At the r2SCAN meta-GGA level, MnNi2Pd6 [C2/m, monoclinic] shows a formation energy from the elements of -0.14 eV per atom.

According to r2SCAN+U, Co2F5 [P-1, triclinic] has a convex hull distance ΔE_hull of 28 meV/atom and a density ρ of 4.38 g/cm^3.

According to r2SCAN+rVV10, Tl3NpSn2Se6 [C2/m, monoclinic] has a Np-site μ_spin magnitude (incl. SOC) of 2.88 μB and a net spin moment μS from a spin-orbit calculation of 2.61 μB per formula unit.

At the r2SCAN meta-GGA level, Nb2V4C3P3 [C2/c, monoclinic] shows a partial DOS of Nb 4d states at EF per eV and Nb atom of 0.38, a partial DOS of V 3d states at EF per eV and V atom of 0.92, a partial DOS of C 2p states at EF per eV and C atom of 0.077 and a partial DOS of P 3p states at EF per eV and P atom of 0.11.

At the r2SCAN meta-GGA level, Y4ZrRh3 [I4/mcm, tetragonal] shows an electric field gradient Vzz at Y of -4.01 ×10²¹ V/m², an EFG asymmetry parameter η at the Y site of 0.94, an electric field gradient Vzz at Zr of 4.14 ×10²¹ V/m², an EFG asymmetry parameter η at the Zr site of 0.00, an unsigned quadrupole coupling constant (QCC) of Zr of 17.6 MHz and a highest-frequency Zr NQR line of 5.29 MHz.

At the HSE06 hybrid DFT level, LiPmS2 [R-3m, rhombohedral] (remark: 4f levels left out) shows a computed Eg of 2.65 eV.

According to r2SCAN meta-GGA, Hf6In2N [P-3m1, trigonal] has a density of states at the Fermi energy of 0.62 per eV per atom.

At the HSE06 hybrid DFT level, KTlUO4 [I4mm, tetragonal] shows a computed Eg^dir of 3.83 eV, a computed SOC-corrected band gap of 3.00 eV and a computed direct band gap with SOC of 3.52 eV.

According to r2SCAN+rVV10, Sn2Te3 [Pnma, orthorhombic] has a distance between the nearest tin and tellurium atoms of 2.89 Å and a distance between nearest tellurium atoms of 3.03 Å.

At the r2SCAN+U level, Na2Co(HPO3)2 [P212121, orthorhombic] shows a number of 3d electrons per cobalt atom in filled states of 7.2, a centroid of the occupied Co 3d PDOS (E_VBM = 0) of -2.19 eV, a number of 1s electrons per hydrogen atom in filled states of 1.1, a centroid of the occupied H 1s PDOS (E_VBM = 0) of -4.53 eV, a number of 3p electrons per phosphorus atom in filled states of 1.5 and a centroid of the occupied P 3p PDOS (E_VBM = 0) of -5.80 eV.

According to r2SCAN meta-GGA, Hf2Pd9Cu [P4/mmm, tetragonal] has an interband ε2 averaged over 800–2500 nm of 24.

At the r2SCAN meta-GGA level, Y2NiRh [P21/m, monoclinic] shows a shear modulus of 29.8 GPa, a Young's modulus of 80.6 GPa, a lateral contraction ratio ν of 0.35, a density ρ of 6.82 g/cm^3, a bulk modulus of elasticity of 89.3 GPa and an A^U of 0.76.

At the r2SCAN+U level, Cs2AlPu3O12 [C2/m, monoclinic] shows a mean atoms-in-molecules (AIM) charge on Cs of 0.91 e, a mean atoms-in-molecules (AIM) charge on Al of 2.60 e, a mean atoms-in-molecules (AIM) charge on Pu of 2.76 e and a mean atoms-in-molecules (AIM) charge on O of -1.06 e.

According to r2SCAN+rVV10, C20H16F8I4O4 [P-1, triclinic] has an electron effective mass at 7° from the normal to the ac plane of 3.0 m_e, an electron effective mass in a direction tilted 13 degrees from the c axis of 3.8 m_e and a me* at 25° from a of 36 m_e.

According to r2SCAN meta-GGA, FeCo4Ir [P4/mmm, tetragonal] has an ε″ (interband, 3 eV) of 20 and an ε″ (interband, 5 eV) of 5.8.

According to r2SCAN shifted to the HSE06 gap, La2CrO6 [C2/c, monoclinic] has an optical absorption edge at 1 μm⁻¹ (direct transitions only) of 3.36 eV, a computed E_onset − Eg of 0.06 eV, an optical absorption edge at 10 μm⁻¹ (direct transitions only) of 3.69 eV, a direct optical absorption coefficient α at λ = 589 nm of 0.00 per μm and an ideal solar conversion efficiency of a 0.5 micron thick PV cell without phonon-assisted absorption of 1.9 %.

According to r2SCAN+rVV10, Pt2SeS3 [C2/m] has a CBM effective mass of 0.62 m_e.

According to r2SCAN+rVV10, C6H10N4 [P21/c, monoclinic] has a distance between the nearest hydrogen and nitrogen atoms of 1.03 Å, a distance between the nearest carbon and hydrogen atoms of 1.09 Å and a distance between the nearest carbon and nitrogen atoms of 1.29 Å.

According to r2SCAN meta-GGA, cobalt distannide [C2/m, monoclinic] has a partial DOS of Co 3d states at EF per eV and Co atom of 0.65, a partial DOS of Sn 5s states at EF per eV and Sn atom of 0.055 and a partial DOS of Sn 5p states at EF per eV and Sn atom of 0.20.

According to r2SCAN+rVV10, CsRbHgCl4 [P21/m] has a number of 3p electrons per chlorine atom in filled states of 5.7 and a centroid of the occupied Cl 3p PDOS (E_VBM = 0) of -1.28 eV.

At the r2SCAN+rVV10 level, C10H5N3O2 [Pna21] shows an avg. Bader vol. (C) of 9.8 Å³, an avg. Bader vol. (H) of 5.6 Å³, an avg. Bader vol. (O) of 16.0 Å³ and an avg. Bader vol. (N) of 16.7 Å³.

According to r2SCAN meta-GGA, Ca5Pt2Ga [I4/mcm, tetragonal] has a Drude plasma energy ħΩ_p of 1.97 eV, a square root of the mean-square Fermi velocity of 4.19 ×10⁵ m/s, a product of resistivity and mean free path of 56.6 ×10⁻¹⁶ Ω m², a smallest intraband plasma frequency of 1.93 eV, a Drude plasma energy (maximum over directions) of 1.99 eV and a resistivity–mean free path product along the best axis of 55.2 ×10⁻¹⁶ Ω m².

According to r2SCAN meta-GGA, CaPtIn [Pnma] has a mean atoms-in-molecules (AIM) charge on Ca of 1.40 e, a mean atoms-in-molecules (AIM) charge on Pt of -1.66 e and a mean atoms-in-molecules (AIM) charge on In of 0.26 e.

According to r2SCAN+rVV10, C12H14N2O5 [P-1, triclinic] has a number of 2p electrons per carbon atom in filled states of 2.7, a centroid of the occupied C 2p PDOS (E_VBM = 0) of -4.32 eV, a number of 1s electrons per hydrogen atom in filled states of 0.7, a centroid of the occupied H 1s PDOS (E_VBM = 0) of -4.87 eV, a number of 2p electrons per oxygen atom in filled states of 4.5 and a centroid of the occupied O 2p PDOS (E_VBM = 0) of -3.09 eV.

According to r2SCAN meta-GGA, YMg2Ag2 [I4/mmm, tetragonal] has a density of states at the Fermi energy of 0.56 per eV per atom.

According to r2SCAN+U, NiWO(PO4)2 [Pnma, orthorhombic] has an avg. Bader vol. (Ni) of 8.9 Å³, an avg. Bader vol. (W) of 8.8 Å³, an avg. Bader vol. (P) of 2.9 Å³ and an avg. Bader vol. (O) of 16.1 Å³.

According to r2SCAN meta-GGA, ScBe13 [Fm-3c, cubic] has a volume-specific absorption cross-section σ_abs/V of a small sphere in H₂O (400–700 nm) of 15 μm²/μm³ and a volume-specific absorption cross-section σ_abs/V of a small sphere in H₂O (700–1350 nm) of 8.0 μm²/μm³.

At the r2SCAN meta-GGA level, Cu2GaAlO2(AsO4)2 [P21, monoclinic] shows a computed Eg^dir of 1.89 eV.

According to r2SCAN meta-GGA, Mg2Pd3Au [Cmmm] has an elastic stiffness constant C11 of 183 GPa, an elastic stiffness constant C12 of 90.6 GPa, an elastic stiffness constant C13 of 118 GPa, an elastic stiffness constant C22 of 177 GPa, an elastic stiffness constant C23 of 110 GPa and an elastic stiffness constant C33 of 153 GPa.

At the r2SCAN meta-GGA level, Sc5AuZn4 [P4/mmm, tetragonal] shows a distance between the nearest scandium and zinc atoms of 2.86 Å and a distance between the nearest scandium and gold atoms of 2.91 Å.

According to r2SCAN+rVV10, Fr2ZnS2 [Ibam, orthorhombic] has a cell volume per atom of 32.9 Å3/atom.

According to HSE06 hybrid DFT, Cu3GeCl2F6 [C2/m, monoclinic] has a computed band gap in one spin channel of 3.48 eV.